| Formula | Space group | Case | Method | Remark | Result |
|---|---|---|---|---|---|
| self-trapped holes (a peroxide at charge +2) in amorphous In-Zn oxide (In:Zn = 5:1) | - | electron chemical potential at the CBM, pristine-film reference | r2SCAN meta-GGA | a learned potential made the glass; not checked against measurements, and a related check on crystals missed | standard deviation over sites of the formation energy at the VBM, charge +2 0.47 eV |
| a-In–Ga–Zn–O with cation ratio In:Ga:Zn = 2:1:3 | - | Zn atom (bonded to 4 O at 1.92 to 2.06 Å), defect-free, melt-quenched sample 4 | HSE06 on r2SCAN geometries | such values missed their lab check; a learned potential made the glass | electric quadrupole interaction constant C_Q(⁶⁷Zn) 13.1 MHz |
| alpha-quartz silicon(IV) oxide | P3₂21, trigonal | Sn atom occupying a Si lattice site next to an Al atom occupying a Si lattice site, charge +1, spin 1, about C1 symmetry, nucleus: O with 2 Si at 1.59 to 1.64 Å, 4.72 Å from the atom with the most spin | HSE06 hybrid DFT | HSE06, which gave the structure, may spread the hole too far | isotropic ¹⁷O HFCC -6.68 MHz; ¹⁷O dipolar hyperfine coupling T (A∥ = a_iso + 2T) -7.78 MHz; ¹⁷O quadrupolar coupling constant CQ -4.71 MHz; η_EFG 0.45; ∫(ρ↑ − ρ↓) dV over the atom's Voronoi cell 0.085 electrons; PAW-sphere s spin population of the atom 0.002 electrons |
| HfO₂ (monoclinic, (001) orientation) on SiO₂ (amorphous) | - | O atom (bonded to 4 Hf at 2.13 to 2.37 Å; 2.1 Å from the defect's centre; 5.2 Å into the monoclinic HfO2 from the interface) at an O vacancy (charge +2; 5.9 Å into the monoclinic HfO2 from the interface) in a stack | r2SCAN ΔSCF on HSE06 geometries | atoms' shifts narrowly missed their lab check; one small model of the interface | O 1s core-electron binding energy (CEBE) minus its mean inside the monoclinic HfO₂ without the defect 1.08 eV |
| zirconium(III) nitride (ZrN) | Fm-3m, cubic | interstitial He atom, most stable position, He coordination: 4 N + 4 Zr | r2SCAN meta-GGA | - | Bader charge on He -0.11 e; He Bader volume 3.4 Å^3 |
| hydroxylated ZrO₂(-111) (monoclinic) bearing 2.3 terminal OH/nm², 2.3 bridging OH/nm² and 2.3 H₂O/nm² | - | etch step *Zr + *OH + HF(g) + HF(g) → *Zr-F + HF(g) + H2O(g) (HF turning OH into H2O, with a second HF as the proton's relay), cell area 1.33 nm² | HSE06-D3(BJ)//r2SCAN+rVV10 | not checked against measurements | simultaneous adsorption energy of both reactant molecules (below zero when bound) -1.19 eV; energy of reaction for infinitely separated reactants and products -0.47 eV |
| the aqueous reaction Cl2 + SiH(SiH3)3 → HCl + SiCl(SiH3)3 | - | undissociated molecules at 1 mol/L in pure water, no explicit solvent | r2SCAN-D4/SMD//B3LYP-D4 | checked against only a few measurements | ΔG_rxn at 25 °C -267.5 kJ/mol |
| a-In–Ga–Zn–O with cation ratio In:Ga:Zn = 4:2:3 | - | Zn atom (bonded to 4 O; 3.77 Å from the defect) at interstitial H (charge -1; as a hydroxyl; nearest metals Zn at 2.4 Å, In at 2.7 Å, In at 2.8 Å, In at 2.8 Å and Ga at 3.4 Å) | HSE06 on r2SCAN geometries | such values missed their lab check; a learned potential made the glass; it may ionize in a larger cell; metals trap two of the electrons, and in HSE06 such forms are almost never as stable as charge +1; includes a lasting rearrangement of the glass; the sign means little, as η is near 1 | electric quadrupole interaction constant C_Q(⁶⁷Zn) -14.5 MHz |
| zinc-blende SiGe | - | interstitial F atom next to a Sb atom occupying a Si lattice site, an ordered alloy, charge 0, Cs symmetry, local vibrational mode: the highest of 5 found about its light atoms, mostly of atoms other than the defect's F | HSE06 at r2SCAN's lattice | the defect has a further local mode, which wasn't calculated | vibrational wavenumber in the harmonic approximation using a cell with 64 sites and a single k point 437 cm-1 |
| amorphous In-Ga-Zn oxide (In:Ga:Zn = 1:1:2) | - | H atom (neighbours Ga at 1.69 Å (which has 3 O), Zn at 1.88 Å (3 O), Zn at 1.89 Å (3 O); nearest O at 2.55 and 2.71 Å) at an O vacancy with one H 3.4 Å away (charge -1; as H on metal; the missing O was bonded to 1 Ga and 3 Zn; the metals nearest to the vacant site are Zn at 1.5 Å, Ga at 1.6 Å, Zn at 2.8 Å, Zn at 3.3 Å and Zn at 3.4 Å) | HSE06 on r2SCAN geometries | such values missed their lab check, which had only other elements; a learned potential made the glass; metals trap two of the electrons, and in HSE06 such forms are almost never as stable as charge +1; the sign means little, as η is near 1 | C_Q(²H) 0.047 MHz; quadrupolar asymmetry 0.96 |
| AlMe2(OiPr) adsorbed on bare Al(111) | - | 0.91 intact molecules per nm² | vdW-DF2 | - | shortest bond from adsorbate O to surface Al 1.88 Å |
| zero-bias MIM junction of FE ZrO₂(111) (Pca2_1) with Ru(0001) on both sides | - | 6 cation planes thick, hcp Ru strained to fit the film, abrupt single-domain model, polarization counted from cubic fluorite, with 1/2 O removed for each outermost cation at its top interface | r2SCAN+rVV10 | not checked against measurements; such voltages were far off in lab checks, mostly with the wrong sign | built-in voltage Vbi (top minus bottom electron barrier, D = 0) -0.25 V |